We ran transition-state theory on HSE06-D3(BJ)//r²SCAN+rVV10 on the reaction O-H* + InCp → O-In* + CpH (InCp = (cyclopentadienyl)indium) at a full inhibitor layer of (dimethylamino)trimethylsilane (bound by SiMe3(NMe2) + H* → SiC3H9* + C2H7N; 2.5 per nm²), less one molecule per cell, on amorphous HfO2 with 6.7 OH per nm² (1.19 nm² cell, gas at 10 Pa) (remark: not checked against measurements; one patch of a glass that a learned potential made; with estimated vibrations) and found that its base-10 logarithm of the per-site net rate in s⁻¹ at 150 °C, assuming no competing reactions is 1.3, its base-10 logarithm of the per-site net rate in s⁻¹ at 250 °C, assuming no competing reactions is 1.1 and its base-10 logarithm of the per-site net rate in s⁻¹ at 350 °C, assuming no competing reactions is 1.1.